First-principles data

ZnO (space group P63mc) doped with 1.2×10²¹ cm⁻³ V (2.78% of the Zn sublattice) (periodic array of neutral dopants, at the undoped r2SCAN lattice, no spin-orbit coupling) was studied in HSE06 on r²SCAN geometries (remark: this method missed its lab check), where its Fermi level above the valence band edge equals 3.614 eV, its rise of the absorption edge equals 1.230 eV, its optical effective mass of the electrons equals 0.446 m_e and its unscreened plasma energy equals 1.91 eV. Within r²SCAN, GaSb (F-43m) with Ge on 6.25% of the Ga sites (1.1×10²¹ cm⁻³) (periodic array of neutral dopants, at the undoped r2SCAN+rVV10 lattice, no spin-orbit coupling) (remark: the same calculation in HSE06 missed its lab check; the Fermi level is uncertain; the sampled k-points may miss some valleys) is found to have a Fermi level above the valence band edge of 0.965 eV and a rise of the absorption edge of 0.514 eV. heavily selenium-doped 3C-SiC (F-43m, doping concentration 3.0×10²¹ cm⁻³, 6.25% C-site substitution) (periodic array of neutral dopants, at the undoped r2SCAN lattice, no spin-orbit coupling) was studied in TASK on r²SCAN geometries (remark: the same calculation in HSE06 missed its lab check; the Fermi level is uncertain), where its Fermi level above the valence band edge equals 2.917 eV. tungsten-doped Zn₂SnO₄ (P₄₁₂₂) (W on 3.12% of Zn sites, 7.7 × 10²⁰ W atoms per cm³) (periodic array of neutral dopants, site beside 6 O, at the undoped r2SCAN lattice, site symmetry 2, no spin-orbit coupling) was studied in LAK on r²SCAN geometries (remark: the same calculation in HSE06 missed its lab check), where its Fermi level above the valence band edge equals 3.211 eV, its rise of the absorption edge equals 0.938 eV, its optical effective mass of the electrons equals 0.407 m_e and its unscreened plasma energy equals 1.62 eV.